Computed values

magnesium indium carbide Mg₆In₂C (No. 123) | r2SCAN+rVV10 | cell volume per atom 20 Å³ per atom
potassium telluride KTe (No. 194) | HSE06 | lowest ω_opt(Γ) (< 0 if imaginary) 29.69 cm-1